HfZr<sub>2</sub>SnSe<sub>8</sub> [C2/m, No. 12], nanosheet, 2 layers by PBE+D3(BJ) => mean distance to the nearest neighbour 2.673 Å, height between the outermost atoms 9.493 Å, mean spacing of the layers 6.108 Å
BiSbTe [P3m1, No. 156], (11-20) surface, 6.6 Å film by PBEsol => mean distance to the nearest neighbour 2.919 Å, distance between the film's outermost nuclei 6.918 Å, shortest distance between two atoms 2.843 Å
monoclinic AlNbO<sub>4</sub>, (100) surface, 17.5 Å film by PBE => mean distance to the nearest neighbour 1.871 Å, distance between the film's outermost nuclei 16.09 Å, shortest distance between two atoms 1.784 Å
InGaAlP<sub>3</sub> [P3m1, No. 156], (11-20) surface, 7.9 Å film by PBEsol => mean distance to the nearest neighbour 2.365 Å, distance between the film's outermost nuclei 6.777 Å, shortest distance between two atoms 2.323 Å
iridarsenite (IrAs<sub>2</sub>), (010) surface, 9.1 Å film by r²SCAN => mean distance to the nearest neighbour 2.399 Å, distance between the film's outermost nuclei 7.904 Å, shortest distance between two atoms 2.313 Å
AlTaO4 [Pbcn], (010) surface, 11.3 Å film by PBEsol => mean distance to the nearest neighbour 1.837 Å, distance between the film's outermost nuclei 10.06 Å, shortest distance between two atoms 1.771 Å
IrPt [Pmmn], (010) surface, 7.7 Å film by PBEsol => mean distance to the nearest neighbour 2.652 Å, distance between the film's outermost nuclei 5.769 Å, shortest distance between two atoms 2.613 Å
rhombohedral YOF [R-3m], (0001) surface, 6.3 Å film by PBEsol => mean distance to the nearest neighbour 2.273 Å, distance between the film's outermost nuclei 4.526 Å, shortest distance between two atoms 2.252 Å
CdI2-type TiTe<sub>2</sub>, nanosheet, 5 layers by r2SCAN+D3(BJ) => mean distance to the nearest neighbour 2.763 Å, height between the outermost atoms 29.86 Å, mean spacing of the layers 6.609 Å
Pt<sub>2</sub>Rh, thin (0001)-oriented layer, about 14 Å thick ({111} on the underlying cubic axes), with Au for the outermost Pt by PBE => mean distance to the nearest neighbour 2.746 Å, height between the outermost atoms 11.52 Å, distance from a replaced site to the nearest atom of the rest of the film 2.882 Å
scheelite-type YAsO<sub>4</sub> [I4<sub>1</sub>/a, No. 88], (001) surface, 11.1 Å film by r²SCAN => mean distance to the nearest neighbour 1.804 Å, distance between the film's outermost nuclei 10.21 Å, shortest distance between two atoms 1.693 Å
bcc V, (311) surface, 4.1 Å film by PBE => mean distance to the nearest neighbour 2.244 Å, distance between the film's outermost nuclei 3.092 Å, shortest distance between two atoms 2.206 Å